First-principles data

| Compound | Space group | Theory | Result |
|---|---|---|---|
| Tl3IBrF | P21/m | r2SCAN+rVV10 shifted to the HSE06 gap | index of refraction at 589 nm for light polarized 35° from the c-axis 2.41; refractive index at 589 nm for light polarized at 50° to a 2.45; index of refraction for b-polarized light (589 nm) 2.58 |
| cesium actinium cobalt oxide CsAcCoO4 | P21/m | r2SCAN+U shifted to the HSE06 gap | index of refraction for b-polarized light (589 nm) 1.92; refractive index approximately perpendicular to (001) at a wavelength of 589 nm 1.93; refractive index at 589 nm for light polarized at 5° to a 2.05 |
| Ba3SrP2N6 | P-3m1 | r2SCAN shifted to the HSE06 gap | n(E ⊥ c) at 589 nm 2.24; c-axis refractive index at 589 nm 2.04 |
| Tl4CrI6 | P4/mnc | r2SCAN+U+rVV10 shifted to the HSE06 gap | n(E ⊥ c) at 589 nm 2.49; c-axis refractive index at 589 nm 2.48 |